{"compound": "gaseous AlMe2(NSi2H6)", "system": "name: (disilylamido)dimethylaluminium", "method": "binary-encounter-Bethe (BEB) theory on Hartree-Fock orbitals with an ωB97M-V threshold", "remark": "not checked against measurements", "electron-impact total ionization cross section (TICS) at 70 eV [Å²]": 18.6, "electron-impact total ionization cross section (TICS) at 100 eV [Å²]": 17.7, "electron-impact total ionization cross section (TICS) at 200 eV [Å²]": 13.5, "electron-impact total ionization cross section (TICS) at 500 eV [Å²]": 7.70, "electron-impact total ionization cross section (TICS) at 1000 eV [Å²]": 4.61}
{"compound": "Mo", "space_group": "Im-3m", "system": "randomly placed P atoms on Mo sites, 3.0 per 100 lattice sites", "method": "LDA on PBEsol geometries", "g(E_F), electronic density of states per atom at the Fermi level [states/(eV atom)]": 0.59}